Simulation summary

Calculations on cubic SrBaKO$_6$At (space group F$\bar{4}$3m) with r2SCAN yield a volume of 16.7 Å³/atom.
With AM05, we obtain for trigonal NiCoPt (space group P3m1) a D(E) averaged from about 0.2 eV below to about 0.2 eV above E$_F$ of 1.159 states/eV per atom, a DOS spin polarization near E$_F$ of -66.97 % and a maximum spin magnetic moment on a single atom of 1.882 Bohr magnetons.
With PBEsol, we obtain for cubic HfO$_2$ (space group Fm$\bar{3}$m) a ΔE$_f$ of -3.62 eV/atom. As measured, HfO2 (phase not stated) has a formation enthalpy of -273.6 kcal/mol, or -3.955 eV/atom (298.15 K, combustion calorimetry).
Calculations on orthorhombic AlGaPAs (space group Pmm2) with M08-SO yield a calculated direct gap E$_g$,dir of 3.899 eV.
Calculations on tetragonal AuBaGe$_3$ (space group I4mm) with MACE-MPA-0 (machine-learned potential) yield a Voigt–Reuss–Hill shear modulus of 23.30 GPa, a polycrystalline Young's modulus (Hill) of 62.04 GPa, a stiffness matrix element C11 of 90.48 GPa, a stiffness matrix element C12 of 51.51 GPa, a stiffness matrix element C13 of 44.97 GPa and a stiffness matrix element C33 of 88.38 GPa.
With PET-OMat-S (machine-learned potential), we obtain for rhombohedral Sn$_6$AgPd (space group R$\bar{3}$) a ΔE$_f$ of -0.09 eV/atom.
Calculations on Cd2Gd (space group Fd-3m) with rSCAN yield a D(E) averaged from about 0.2 eV below to about 0.2 eV above E$_F$ of 0.911 states/eV per atom, a DOS spin polarization near E$_F$ of 41.62 % and a maximum spin magnetic moment on a single atom of 7.003 Bohr magnetons.
With GFN1-xTB (tight binding), we obtain for rhombohedral Ga$_5$In$_2$P$_7$ (space group R3m) a volume of 23.3 Å³/atom.
With rVV10, we obtain for triclinic C$_{14}$H$_{12}$N$_2$S$_4$ (space group P$\bar{1}$) (at 4 GPa) a lowest optical-branch frequency at the BZ center (negative for an imaginary mode) of 71.16 cm⁻¹.
With r2SCAN, we obtain for monoclinic Al$_2$Ga$_4$AsSb$_5$ (space group C2) (+1% biaxial strain in the (001) plane) a conduction-band effective mass of 0.05 m_e.
With r²SCAN+SOC, we obtain for tetragonal Cu$_3$Ag$_5$ (space group I4mm) (-2% uniaxial strain along [100]) a calculated E$_g$ of 0.00 eV.
With vdW-DF3-opt1, we obtain for monoclinic ZrHfB (space group P2$_1$/m) (P21/m order with 64% unlike pairs) (remark: doubtful: it includes the strain energy of another functional's geometry) a ΔE$_f$ of -0.50 eV/atom.
Calculations on Na3RuF7 (space group Cm) with r2SCAN yield a calculated E$_g$ of 0.77 eV.
With ωB97X, we obtain for trigonal ZrHfSi$_2$C$_4$ (space group P3m1) (+4.5% biaxial strain in the (0001) plane, other dimensions held) a calculated direct gap E$_g$,dir of 6.352 eV and a median of the optical transition energies of 10.28 eV.
Calculations on trigonal PtFeF$_6$ (space group P$\bar{3}$1c) with MACE-MPA-0 (machine-learned potential) (remark: without LO-TO splitting) yield a top zone-centre optical mode of 549 cm⁻¹.
With PBEsol, we obtain for ScInAl2O6 (space group Cm) a ΔE$_f$ of -2.75 eV/atom.